Calculated properties

Ba₃In₂Ge₂ (Immm), (100) surface, 8.9-Å-thick slab by DFT (r2SCAN) → electron work function 3.00 eV
HfZr₂Pt₃Al₃ (Amm2) by LDA (VWN) (remark: doubtful: the cells may differ in a second way, such as a distortion that only some of them made, so their differences needn't come from the stated change) → DOS near EF (about ±0.4 eV) 0.622 states/eV per atom